Computed values

[r²SCAN] diamond cubic elemental silicon in Fd-3m, cubic, complex formed by S at a substitutional site and C in an interstitial position (remark: S_Si–C_i(0) can rearrange into a lower defect; S_Si–C_i(0) has rearranged away from the named sites; S_Si–C_i can rearrange into a lower defect): (+1/0) CTL above the VBM = -0.02 eV
[HSE] monoclinic hafnium dioxide, substitutional Ti on the Hf site: (0/-1) CTL above the VBM = 3.60 eV, (0/-1) CTL below the CBM = 2.12 eV, (-1/-2) CTL above the VBM = 5.15 eV, (-1/-2) CTL below the CBM = 0.57 eV